First-principles data

* 3C-GaP(110) surface, 9.6 Å slab: DFT (PBE) valence band maximum below the vacuum level 5.30 eV; vs expt.: ionisation energy 5.98 eV (single crystal, (110) face, 1x1 surface)
* GeSe, two-dimensional crystal: HSE06 hybrid DFT valence band maximum below the vacuum level 4.78 eV
* BaS2(001) surface [Cmcm, No. 63], 12.0 Å slab: DFT (PBEsol) valence band maximum below the vacuum level 3.83 eV
* MgZn3O4(010) surface [Cm, No. 8], 4.9 Å slab: DFT (PBEsol) valence band maximum below the vacuum level 5.83 eV